WC gives anhydrous copper nitroprusside (CuFeC₅N₆O) (+2.4% equibiaxial strain in (001)) a total magnetic moment per atom of 0.1 μB per atom. DFT-LDA gives SrGe₂Se₃ (P3̄m1, no. 164) a c13 of 47.14 GPa, a c33 of 102.4 GPa, a c44 of 58.65 GPa, a Hill-averaged Poisson ratio of 0.240, an isotropic aggregate V_P of 4.584 km s⁻¹ and a transverse sound velocity v_t of the polycrystalline aggregate of 2.682 km s⁻¹. r²SCAN0 gives Ga₂SrO₄ (P2₁/m, no. 11) (fixed SrIn₂O₄ cell) a theoretical energy gap of 4.7 eV. Measurements on unstrained Ga2SrO4 (phase not stated) find an optical gap of 4.7 eV (optical absorption). SevenNet-0 (machine-learned potential) gives AlY₃N₄ (R3m, no. 160) a formation energy per atom of -1.3 eV atom⁻¹. rev-vdW-DF2+U gives CuMn2As2O8 (P-1) (on the lattice of CuZn2As2O8) a maximum local spin moment of 4.598 Bohr magnetons. GGA-PBEsol gives YAlF6 (Fm-3m) (remark: without LO-TO splitting) a highest optical phonon frequency at Γ of 646 1/cm. BEEF-vdW predicts that Ni2In3 (P-3m1) has a theoretical energy gap of 0.0 eV. HSE predicts that Al₂InP₂Sb (P3m1, no. 156) (+1.2% equibiaxial strain in (0001)) has a theoretical energy gap of 0.3 eV.